w-AlN, Mn on the Al site (Mn_Al), defect charge -1, spin moment 5 μB, concentration 1·10²⁰ cm⁻³, neglecting scattering by free electrons and holes by r2SCAN + T-matrix and Boltzmann transport (remark: this method missed its lab check on dopants that give free carriers; the defect's scattering is probably a little low; leaves out scattering by the defect's spin or reorientation) => average phonon-defect relaxation rate 1/τ at 2 THz, force-constant change only 0.17 ns⁻¹, average phonon-defect relaxation rate 1/τ at 3 THz, force-constant change only 0.91 ns⁻¹, average phonon-defect relaxation rate 1/τ at 4 THz, force-constant change only 3.5 ns⁻¹, average phonon-defect relaxation rate 1/τ at 6 THz, force-constant change only 70 ns⁻¹, average phonon-defect relaxation rate 1/τ at 8 THz, force-constant change only 80 ns⁻¹, average phonon-defect relaxation rate 1/τ at 12 THz, force-constant change only 67 ns⁻¹
restructured amorphous Al₂O₃ bearing OH groups, of which 1.8 per nm² have been replaced with chlorine, reaction OH(surface) + HCl(g) → Cl(surface) + H2O(g), 1.11 nm² surface cell by RPBE//r2SCAN+rVV10 (remark: not checked against measurements; a rebuilt layer, which a real surface needn't reach; one patch of a glass that a learned potential made) => ΔEr averaged over coverage from 0 to this value -0.04 eV, interval-averaged reaction energy (coverage from 0.9/nm² to the current coverage) 0.23 eV
ferroelectric LiNbO₃, Zn on the Nb site (Zn_Nb) by r²SCAN => QTAIM charge of the Zn atom with the defect in the +3 charge state 1.39 e, QTAIM charge of the Zn atom with the defect in the +2 charge state 1.38 e, QTAIM charge of the Zn atom with the defect in the +1 charge state 1.41 e, QTAIM charge of the Zn atom with the defect in the -3 charge state 1.42 e
GaN (P63mc) with Si on 1.39% of the Ga sites (6.1×10²⁰ cm⁻³), periodic array of neutral dopants, at the undoped r2SCAN lattice by r²SCAN (remark: the same calculation in HSE06 missed its lab check) => relative change in optical effective mass due to spin-orbit coupling for the undoped host with rigid bands at the same electron density 0.0 %
one Ru atom coadsorbed with 0.25 monolayer of N on Cu(100) by transition-state theory on r2SCAN+rVV10 (remark: not checked against measurements; the added element's arrangement is assumed; the prefactor is assumed, and may be tenfold off) => hopping rate per path in the easiest direction at 25 °C 0.0046 s⁻¹, hopping rate per path in the easiest direction at 100 °C 6.4 s⁻¹, hopping rate per path in the easiest direction at 250 °C 26000 s⁻¹, hopping rate per path in the easiest direction at 400 °C 2.8e+06 s⁻¹
the transition state of the gas-phase oxidative addition RhCl(PF3) + SiH2Cl2 → Rh(SiH2Cl)Cl2(PF3), triplet path by ωB97X-D3(BJ) => absolute frequency of the imaginary mode 95 1/cm, q_Hirshfeld (first reactant fragment) 0.11 e, sum of atomic spin populations over the first reactant 1.89
single Ta dopant replacing a host atom 2.3 Å under the Pd(111) surface by RPBE on rescaled rev-vdW-DF2 geometries (remark: the same calculation in rev-vdW-DF2 missed its lab check on pure metals) => substitution energy E_sub (Ta on the Pd site, elemental solid reference states) -3.30 eV, segregation energy relative to the equivalent site 4.5 Å below the surface (negative if this site is favored) -0.27 eV
interstitial H near the interface of SiO2 on Si0.75Ge0.25(001) strained to Si, 5.6 Å into the amorphous SiO2 from interface 1, bonded to 1 O at charge +1, bonded to 1 Si at charge -1 by HSE (remark: one site in one model; shallow levels aren't counted; its depth differs with its charge) => q(EF = E_VBM), Si₀.₇₅Ge₀.₂₅ 1 e, stable defect charge state at EF = EC of Si₀.₇₅Ge₀.₂₅ -1 e
pristine W(110), ordered monolayer of the phosphonic acid C6H6F9O3P (R-PO(OH)2 → RPO3H* + ½ H2, R = 1H,1H,2H,2H-perfluorohexyl) by optB88-vdW on rev-vdW-DF2 geometries (remark: this kind of calculation missed its lab check) => surface coverage that minimizes the energy per molecule (out of 2.36, 2.83 and 3.54) 3.54 molecules/nm²
3C-SiC (No. 216), Al on the C site (Al_C), best-case growth conditions for incorporation, μ_Al = 0 eV and μ_C = -0.59 eV with the elemental standard states as zero by r2SCAN with HSE06 band edges (remark: an unsure finite-size correction; not checked against measurements) => defect formation energy at the valence band maximum (q = +5) 3.46 eV, defect formation energy at the valence band maximum (q = +4) 3.57 eV, defect formation energy at the valence band maximum (q = +3) 3.96 eV
amorphous Si3N4 with 4.3 NH2 and 4.3 NH per nm², reaction [C6H4N3]* + HfCl4 → Cl* + [C6H4N3]HfCl3 at a full inhibitor layer of benzotriazole (bound by benzotriazole + NH2* → C6H4N3* + NH3; 3.4 per nm²), 1.16 nm² cell, gas at 10 Pa by transition-state theory on HSE06-D3(BJ)//r2SCAN+rVV10 (remark: not checked against measurements; its edge-sharing tetrahedra may be unusually reactive; one patch of a glass that a learned potential made; the slab has a lower form; with estimated vibrations) => log10 of the net rate per site in s⁻¹ at 150 °C, ignoring competing reactions -15.1, log10 of the net rate per site in s⁻¹ at 250 °C, ignoring competing reactions -12.5, log10 of the net rate per site in s⁻¹ at 350 °C, ignoring competing reactions -10.8
amorphous InGaZnO4 of low density (5.24 g/cm³), O atom (bonded to 1 In, 1 Ga and 1 Zn; 3.77 Å from the defect) at interstitial H (charge -1; as a hydroxyl; nearest metals Zn at 2.5 Å, In at 2.5 Å, In at 2.6 Å, Zn at 2.6 Å and In at 3.6 Å) by r²SCAN (remark: not checked against measurements; a learned potential made the glass; metals trap two of the electrons, and in HSE06 such forms are almost never as stable as charge +1; includes a lasting rearrangement of the glass; without the cell's charged background, about 0.2 eV higher per unit of positive charge; with the core hole its sign may differ) => initial-state oxygen 1s core-electron binding energy minus its mean value in the film without defects -0.26 eV, O 1s binding energy shift in the initial-state approximation, relative to the same atom without the defect -0.29 eV
Ir (No. 225), vacancy-trapped iodine, exposed to HI and H₂ at 1 bar each, equilibrium vacancy population, compound formation suppressed by PBEsol on rescaled r2SCAN geometries (remark: not checked against measurements) => log₁₀ solubility of I (I/host atomic ratio) at 100 °C -62.7, log₁₀ solubility of I (I/host atomic ratio) at 400 °C -36.9, log₁₀ solubility of I (I/host atomic ratio) at 800 °C -24.9
4-cation-layer free-standing (100) slab of NaCl-type MgO (Fm-3m), clean surface by r2SCAN+rVV10 (remark: not checked against measurements) => average bond length in cation layer 1 from the surface (averaged over both surfaces) 2.091 Å, average bond length in cation layer 2 from the surface (averaged over both surfaces) 2.097 Å
N2O adsorbed on α-cristobalite SiO2(101) with 4.9 single silanols per nm², coverage 0.61 per nm², intact by r2SCAN+rVV10 => total Bader charge summed over the adsorbate atoms, net of nuclear charge 0.00 e, shift in the local vacuum level above the surface upon adsorption -0.18 eV
surface reaction CH₃CH₂CH₃_ads → CH₃CH₂CH₂_ads + H_ads on TiN(100), N/Ti termination by harmonic transition-state theory on RPBE//rev-vdW-DF2 (remark: the reactant is unbound in this method, so this means little) => log10(k1/s⁻¹), forward step, T = 200 °C -5.6, log10(k1/s⁻¹), forward step, T = 300 °C -2.6, log10(k1/s⁻¹), forward step, T = 400 °C -0.5